Calculated properties

α-aluminum(III) oxide (R-3c), carbon substitutional on aluminum, charge 0, spin 1/2, about C3 symmetry, nucleus: Al with 6 O at 1.83 to 1.97 Å, 2.95 Å from the atom with the most spin, mean of 3 alike / DD-PBE0 on HSE06 geometries (remark: the isotropic part lacks core polarization) / isotropic ²⁷Al hyperfine coupling a 5.61 MHz / axial ²⁷Al hyperfine coupling b (A∥ = a + 2b) 0.96 MHz
wurtzite AlN (P63mc), C on N's site next to interstitial H, charge -1, spin 1/2, about Cs symmetry, nucleus: Al with 4 N at 1.85 to 1.90 Å, 4.06 Å from the atom with the most spin, mean of 2 alike / r²SCAN on HSE06 geometries (remark: this charge is never the stable one; the isotropic part lacks core polarization) / isotropic ²⁷Al hyperfine coupling a 16.3 MHz / axial ²⁷Al hyperfine coupling b (A∥ = a + 2b) 1.14 MHz